silicon and tin co-doped HfO₂, monoclinic P21/c polymorph, 3.12% and 3.12% of cation sites respectively, 0 GPa, Hf₃₀SiSnO₆₄ quasirandom supercell, single configuration; r2SCAN+rVV10; average bond length of Si 1.790 Å; average bond length of Sn 2.092 Å